Simulation summary

RPBE on r²SCAN+rVV10 geometries run on tetragonal BaTiO3(001) film (space group P4mm) between two short-circuited RuO2-terminated SrRuO3(001) electrodes, 17 cation planes thick, ending in BaO, cubic perovskite SrRuO3 strained to fit the film, abrupt single-domain model, with Pb in place of all the outermost cations at its top interface, polarized away from the top interface (remark: not checked against measurements; a band edge is near the Fermi level in r2SCAN+rVV10, so carriers may spill into the film; sensitive to spin in the reference capacitor) finished: change in electron barrier height at the top interface relative to the stoichiometric interface = -0.12 eV
PBEsol on r²SCAN+rVV10 geometries run on ferroelectric Pca2_1 Hf0.5Zr0.5O2(001) film sandwiched between W(110) electrodes under short-circuit conditions, 8 cation planes thick, ordered alloy, bcc W strained to fit the film, abrupt single-domain model, polarization counted from cubic fluorite, with 1 O removed for each outermost cation at its top interface, polarized toward the top interface (remark: not checked against measurements) finished: change in electron barrier height at the top interface relative to the stoichiometric interface = -1.23 eV
PBEsol on r²SCAN+rVV10 geometries run on wurtzite-phase Al0.67Sc0.33N(0001) layer between two aluminum (111) contacts held at the same potential, 8 cation planes thick, ordered alloy with zigzag chains of the rarer cation, fcc Al strained to fit the film, abrupt single-domain model, with 2/3 N added for each outermost cation at its top interface, polarized away from the top interface (remark: not checked against measurements; an electrode reconstructed; an electrode reconstructed in the reference capacitor) finished: change in electron barrier height at the top interface relative to the stoichiometric interface = -0.02 eV
r²SCAN+rVV10 run on short-circuited Pt(001)/PbTiO3(001)/Pt(001) capacitor with a tetragonal P4mm film, 17 cation planes thick, ending in TiO2, fcc Pt strained to fit the film, abrupt single-domain model, with Nb in place of all the outermost cations at its top interface, polarized away from the top interface (remark: not checked against measurements) finished: change in electron barrier height at the top interface relative to the stoichiometric interface = -0.43 eV
r²SCAN+rVV10 run on ferroelectric Pca2_1 Hf0.5Zr0.5O2(001) film sandwiched between Mo(110) electrodes under short-circuit conditions, 8 cation planes thick, ordered alloy, bcc Mo strained to fit the film, abrupt single-domain model, polarization counted from cubic fluorite, with 1 O removed for each outermost cation at its top interface, polarized toward the top interface (remark: not checked against measurements) finished: change in electron barrier height at the top interface relative to the stoichiometric interface = -0.98 eV
PBEsol on r²SCAN+rVV10 geometries run on a shorted capacitor of wurtzite Al0.67Sc0.33N (0001) between Pt(111) electrodes, 8 cation planes thick, ordered alloy with zigzag chains of the rarer cation, fcc Pt strained to fit the film, abrupt single-domain model, with Al in place of all the outermost cations at its top interface, polarized toward the top interface (remark: not checked against measurements) finished: change in electron barrier height at the top interface relative to the stoichiometric interface = -0.30 eV
PBEsol on r²SCAN+rVV10 geometries run on ferroelectric Pca2_1 Hf0.5Zr0.5O2(111) film sandwiched between Ru(0001) electrodes under short-circuit conditions, 6 cation planes thick, ordered alloy, hcp Ru strained to fit the film, abrupt single-domain model, polarization counted from cubic fluorite, with 1/4 O added for each outermost cation at its top interface, polarized toward the top interface (remark: not checked against measurements) finished: change in electron barrier height at the top interface relative to the stoichiometric interface = -0.04 eV
RPBE on r²SCAN+rVV10 geometries run on shorted metal-ferroelectric-metal structure of Pca2_1 Hf0.5Zr0.5O2(001) with Ti-terminated TiN(111) as top and bottom electrodes, 8 cation planes thick, ordered alloy, rock-salt TiN strained to fit the film, abrupt single-domain model, polarization counted from cubic fluorite, with 1 O removed for each outermost cation at its top interface, polarized toward the top interface (remark: not checked against measurements; a band edge is near the Fermi level in r2SCAN+rVV10, so carriers may spill into the film; the reference film became distorted at an interface) finished: change in electron barrier height at the top interface relative to the stoichiometric interface = -0.31 eV